Simulation summary

| Crystal | System | Theory | Remark | Segregation energy from its most stable site in bulk Ru (negative if bound) (most stable site) [eV] |
|---|---|---|---|---|
| Mn-decorated (10-12)[1-210] symmetric tilt grain boundary in hcp Ru | boundary loaded with 1.46 solute atoms per nm² | r2SCAN meta-GGA | this method missed its lab check | -0.38 |